ErCu₂Si₂ (space group I4/mmm); DFT-r2SCAN; field gradient Vzz (Cu): -1.31 ×10²¹ V/m²; field gradient's asymmetry (Cu): 0.00; quadrupole coupling size (Cu): 6.95 MHz; highest NQR line (Cu): 3.48 MHz; field gradient Vzz (Si): 0.98 ×10²¹ V/m²; field gradient's asymmetry (Si): 0.00
Sr₂ErCu₂GaO₇ (space group Ima2); r2SCAN+U (remark: 4f levels left out); energy above hull: 2 meV/atom; density: 6.47 g/cm³; net moment without 4f moments: 0.00 μB per formula unit
CuReCl₆ (space group C2/m); r2SCAN+rVV10; mean Bader basin volume (Cu): 10.7 Å³; mean Bader basin volume (Re): 13.0 Å³; mean Bader basin volume (Cl): 27.8 Å³
K₃Na₃ZnF₈ (space group R-3m); r2SCAN shifted to the HSE06 gap; onset of direct absorption at 1 per μm: 8.12 eV; calculated onset above band gap: 0.96 eV; onset of direct absorption at 10 per μm: 8.62 eV; direct absorption at 589 nm: 0.00 per μm; efficiency of an ideal solar cell 0.5 μm thick by direct absorption: 0.0 %
Cu₂Au₄ZnIn (space group R-3m); DFT-r2SCAN; electrons per atom (filled shells, Cu 3d): 9.8; band centre from the Fermi level (filled shells, Cu 3d): -2.61 eV; electrons per atom (filled shells, Au 5d): 9.7; band centre from the Fermi level (filled shells, Au 5d): -5.02 eV; electrons per atom (filled shells, Zn 3d): 10; band centre from the Fermi level (filled shells, Zn 3d): -7.82 eV
Ba₂SrReO₆ (space group R-3); DFT-r2SCAN; site moments (Re): 0.44 μB
YZn₂Si₂ (space group I4/mmm); DFT-r2SCAN; field gradient Vzz (Y): 3.88 ×10²¹ V/m²; field gradient's asymmetry (Y): 0.00; field gradient Vzz (Zn): -1.86 ×10²¹ V/m²; field gradient's asymmetry (Zn): 0.00; quadrupole coupling size (Zn): 5.48 MHz; highest NQR line (Zn): 1.64 MHz
LaPt₂B₂C (space group I4/mmm); DFT-r2SCAN; absorption of a small sphere in water (400 to 700 nm): 16 μm²/μm³; absorption of a small sphere in water (700 to 1350 nm): 8.7 μm²/μm³